Simulation summary

| Crystal | Case | Functional | Shortest Al–Si bond length at the defect (64-site supercell, single k-point) [Å] |
|---|---|---|---|
| silicon-I | Al–Cu complex (Al_Si–Cuᵢ), charge 0, C3v symmetry | HSE06 at r2SCAN's lattice | 2.356 |